| compound | space group | case | functional | remark | result |
|---|---|---|---|---|---|
| amorphous Al2O3 between TiN(001) electrodes | - | Al atom (bonded to 5 O at 1.82 to 2.11 Å and 1 N at 2.00 Å; bonded to the added O; 2.0 Å into the amorphous Al2O3 from the electrode's outer plane) at interstitial O (1.9 Å into the amorphous Al2O3 from the electrode's outer plane) in a stack | PBEsol ΔSCF on r2SCAN geometries | atoms' shifts narrowly missed their lab check; one small model of the interface; the stack has a lower, rebuilt form; includes a wider rearrangement of the stack; the oxide's binding energies are probably too high | Al 2p core-electron binding energy (CEBE) from the Fermi level, with one-line calibration to experiment 75.18 eV |
| cubic C | Fd3̄m, cubic | C-As pair (Cᵢ–As_C), charge +2, C1 but nearly Cs symmetry, atom: the defect's C, with 3 C as neighbours | DFT (r2SCAN) | - | largest principal self-force constant with all other atoms frozen 92.4 eV/Å²; intermediate principal value of the onsite force-constant tensor Φ_ii (all other atoms clamped) 70.6 eV/Å²; on-site force constant along the softest direction (all other atoms fixed) 24.4 eV/Å² |
| bare α-quartz SiO₂(0001) with a siloxane-bridged termination | - | band of the rock of CH3 bonded to N (the 2nd highest in wavenumber of 4 such; one mode per cell) at the reacting site after the step SiMe3(NMe2) → SiMe3* + NMe2*, 1.4 nm² cell | r2SCAN+rVV10 | not checked against measurements; the product may have lower forms | integrated IR absorption intensity per cell, polarised along the surface normal 1.0 km/mol |
| beta-Ga₂O₃ | - | Ga-site Na (Na_Ga), octahedral Ga site, neutral, 1e20 defects/cm³, 300 K, relaxation-time approximation | r2SCAN + T-matrix and Boltzmann transport | this method missed its lab check; rough, as an atom is too loosely held to be harmonic | 50% accumulation frequency of the lattice thermal conductivity 2.6 THz; phonon mean free path at 50% cumulative thermal conductivity 26 nm |
| tetragonal TiSrO₃ | I4/mcm, tetragonal | Ti-site Cu (Cu_Ti), net spin 1 μB at charge +2 and 0 μB at charge +1 | HISS + one-dimensional multiphonon theory with HSE06 coupling | a lower electronic state was found; the carrier changes its orbital on the way; depends on the cell's size; may include a distortion of the host itself; from an extrapolated curve; other routes probably dominate; such values missed their lab check badly, and real capture can be far faster | hole trapping cross-section at room temperature, direct multiphonon mechanism, trap charge +1 before capture 1.1e-17 cm² |
| amorphous InGaZnO4 of low density (5.53 g/cm³) | - | hydroxyl's O at interstitial H (charge +1) | LAK with a full core hole on r2SCAN geometries | such values missed their lab check; a learned potential made the glass; some sites aren't minima in HSE06; some sites include a lasting rearrangement of the glass | shift in the centre of gravity of the O K-edge absorption with respect to the same atom in the absence of the defect, mean across the 5 sites with 2 In and 1 Zn bonded neighbours 0.94 eV; mean O K-edge center-of-mass shift with respect to the defect-free structure at the same site, 3 sites bonded to 3 In 1.15 eV; shift in the centre of gravity of the O K-edge absorption with respect to the same atom in the absence of the defect, mean across the 4 sites with 1 In and 1 Ga bonded neighbours 0.92 eV; mean O K-edge center-of-mass shift with respect to the defect-free structure at the same site, 3 sites bonded to 1 In, 1 Ga and 1 Zn 0.97 eV |
| 4H-SiC | - | Si-site vanadium paired with Si-site As, 4H polytype, charge 0, spin 1, on the hexagonal site of Si and the quasi-cubic site of Si, about Cs symmetry, nucleus: Si with 4 C at 1.85 to 1.91 Å, 3.01 Å from the atom with the most spin | r2SCAN on HSE06 geometries | - | spin-up minus spin-down electron count in the atom's Voronoi cell 0.010 electrons |
| amorphous GeO2 | - | reaction Ge-O + HBr → Ge-Br + H-O of one molecule with one Ge-O bond, lowest found in a search over such bonds | r2SCAN+rVV10 | barely checked against measurements; a learned potential made the glass; probably about 0.2 eV too low, to judge by coupled cluster on molecules; the attacked bond doesn't fully break; a higher saddle may lie on the way | TS energy (relative to the isolated molecule and bare glass) -0.11 eV |
| diamond cubic Si | Fd3̄m, cubic | Si-Bi pair (Siᵢ–Bi_Si), net spin 0 μB at charge +1 and 1 μB at charge 0, in a metastable form at charge +1 | DD-r2SCAN | it has rearranged away from the named sites; such values missed their lab check | vertical emission energy for radiative capture of an electron by the defect in charge state +1 0.85 eV; vertical optical ionization energy, electron to the conduction band, initial charge state 0 0.92 eV; vertical emission energy for radiative hole capture at charge state 0 0.23 eV; E_opt (vertical), hole photoionization to the valence band from charge +1 0.30 eV |
| the aqueous cleavage of the Si-O bond of Si(OH)3-OH by water (helped by H2SO4) | - | 3 further explicit waters, etchant at 1 mol/L, its parts already together, associative path | r2SCAN-D4/SMD//B3LYP-D4 | this method missed its lab check; the change with temperature is unreliable | log10 of the Eyring rate constant per bond (s⁻¹) at 80 °C and 1 M preassociated etchant 2.5; log10 of the Eyring rate constant per bond (s⁻¹) at 160 °C and 1 M preassociated etchant 2.6 |
| substitutional Rh at a lattice site 3.9 Å below the stepped Ru(101̄5) surface | - | - | rev-vdW-DF2 | this method missed its lab check on pure metals | E_sub (Rh replacing Ru, solid Rh and Ru as references) -0.02 eV |
| gas-phase ion-pair formation e⁻ + GeCl3(hfac) → GeCl2(hfac)⁺ + Cl⁻ + e⁻ | - | hfac: hexafluoroacetylacetonato | B2GP-PLYP-D3(BJ)//ωB97X-D3(BJ) | not checked against measurements | thermodynamic threshold energy at 0 K 6.81 eV |
| orthorhombic NiSi | Pnma, orthorhombic | randomly distributed S_Si substitutional defects, 3.1 per 100 lattice sites, or 6% of the Si sites, atoms at rest, averaged over directions | PBEsol + Kubo-Greenwood | - | residual electrical resistivity 37.0 μΩ cm; specific residual resistivity of the defects ρ_0/c 12 μΩ cm per % of sites |
| the gas-phase oxidative addition Mo(CO)5 + GeH4 → MoH(GeH3)(CO)5 | - | - | PBE0-D3(BJ)//ωB97X-D3(BJ) | the same calculation in ωB97M-V missed its lab check on transition metals' reaction enthalpies; a species has a lower, rearranged form | ΔH_rxn at 298 K -37.7 kJ/mol |
| Rh in place of one Zr atom 4.6 Å below the Si-terminated ZrSi2(021) surface | - | axes c < a < b | rev-vdW-DF2 | - | vertical position of Rh above the clean surface's outermost atoms -4.70 Å; Rh displacement from the ideal lattice site 0.56 Å; shortest Rh–Si distance 2.42 Å; Rh Bader charge -0.79 e; largest atomic displacement in the host lattice 0.19 Å |
| cubic ordered Mg₀.₇₅Cd₀.₂₅Te | P4̄3m, cubic | Te-site Si (Si_Te), an ordered alloy | DD-RSH-CAM | spin-orbit coupling matters here, and is left out | trap level E_t − E_v (+4/+2) 0.60 eV; trap depth E_c − E_t (+4/+2) 2.76 eV; trap level E_t − E_v (+2/0) 1.16 eV; trap depth E_c − E_t (+2/0) 2.20 eV; trap level E_t − E_v (0/−1) 1.72 eV; trap depth E_c − E_t (0/−1) 1.64 eV |